First-principles data

1. CsAgSn3 in I4mm, face: (0 0 1): r2SCAN contribution of {001} to the surface area of the equilibrium crystal shape (ECS) 10.8 %
2. Sc6Ga2O in P21/c: r2SCAN (remark: the magnetic order is undecided) largest site-resolved magnetic moment 0.30 μB, saturation magnetic polarisation J_s 0.25 T, abs(P(E_F)) 37 %, energy advantage of parallel spin alignment over the best alternative arrangement 1 meV per magnetic atom
3. Tb4CuS3 in Cmmm: r2SCAN density 7.58 g cm⁻³, energy relative to the most stable decomposition products 33 meV per atom, N(E_F) 0.63 per eV per atom
4. NaTbO2(10-14) surface in R-3m: r2SCAN (remark: 4f levels left out) E_vac − E_VBM 4.57 eV
5. CsBrO4 in I41/amd: derived from HSE06, and from the study of self-trapping (r²SCAN+rVV10, with the carrier's self-interaction removed) theoretical band-gap energy reduced by the depth of the small hole polaron level 3.33 eV
6. defect chalcopyrite ZnGa2Te4 in I-4: r²SCAN+rVV10 formation energy -0.45 eV per atom
7. Föppl-structure Li2O2: HSE06 net magnetization 0.00 μ_B/atom
8. MgIrO4 in P21/c, neutral vacant O site (Vac_{O}), under oxygen-rich conditions: PBEsol defect formation energy 2.06 eV